Simulation summary

formula; space group; case; experimental value; functional; work function φ [eV]
B2NbTa2; #127; (100) facet; -; r²SCAN; 4.12
Al2PrSi2; #164; (10-13) facet; -; r²SCAN; 4.18
HfMoNb2; #225; (210) facet; -; r²SCAN; 3.85
Hf3P; #86; (101) facet; -; r²SCAN; 3.66
In2Sb2Te5; #164; (0001) facet; -; r2SCAN+rVV10; 5.05
CaP2Pd4; #136; (100) facet; -; r²SCAN; 3.17
AuBaGeZn2; #107; (110) facet; -; r²SCAN; 3.24
BiLa3Te2; #65; (010) facet; -; r²SCAN; 3.05
Al7Cu2Ir; #128; (113) facet; -; r²SCAN; 4.34
In5Bi3; I4/mcm; (100) surface; -; LDA; 4.28
LaAgIn5; P4/mmm; (001) surface; -; PBEsol; 4.04
RbAg3Al2; P6/mmm; (21-30) surface; -; r²SCAN; 3.09
B2La5N6; #12; (010) facet; -; r²SCAN; 2.54
KP2Rh2; #139; (001) facet; -; r²SCAN; 1.14
AsCZr2; #194; (10-10) facet; -; PBEsol; 4.28
Co2Fe8Si; #12; (31-2) facet; -; r²SCAN; 4.85
InZr3N2; P63/mmc; (10-10) surface; -; r²SCAN; 3.40
β-W; -; (211) facet; W (Im-3m): work function 4.5 eV ((211) face, photoelectric); r²SCAN; 4.50
GePd2; #62; (001) facet; -; r²SCAN; 4.58
AlSb; #194; (10-11) facet; AlSb (zincblende, F-43m): work function 4.86 eV; r2SCAN+rVV10; 4.85
Sn2Te3; #129; (112) facet; -; r2SCAN+rVV10; 4.60
Y3Rh4Hg; R-3m; (11-26) surface; -; PBEsol; 3.51
BCTa2; #63; (111) facet; -; r²SCAN; 3.99
NTc2; #194; (0001) facet; -; r²SCAN; 5.75